crystal & symmetry & case & method & remark & result \\
\hline
tetragonal Cs$_{2}$AuCdI & P4/nmm, no. 129 & at 4 GPa & rMS-RPBEl & doubtful & density of states within about 0.2 eV of the Fermi energy 0.263 states/eV per atom \\
cubic Rb$_{2}$NaCaF$_{6}$ & Fm-3m, no. 225 & at 6 GPa & LDA & doubtful: a missing or small moment may come from starting with too little spin, or none & density of states within about 0.2 eV of the Fermi energy 1.805 states/eV per atom \\
tetragonal Fe$_{4}$Ir & I4/m, no. 87 & +1% uniaxial strain parallel to [110] & HSE & - & density of states within about 0.2 eV of the Fermi energy 0.348 states/eV per atom; spin polarisation of the electronic states near the Fermi level -35.58 %; maximum site-projected spin moment 3.216 μB; strain energy E$_{s}$ 0.591 meV/atom; uniaxial tensile stress (negative in compression) 1.477 GPa \\
tetragonal CaZnPN & P4/nmm, no. 129 & lattice parameters set to CaNiPN values & HSE & - & density of states within about 0.2 eV of the Fermi energy 0.091 states/eV per atom \\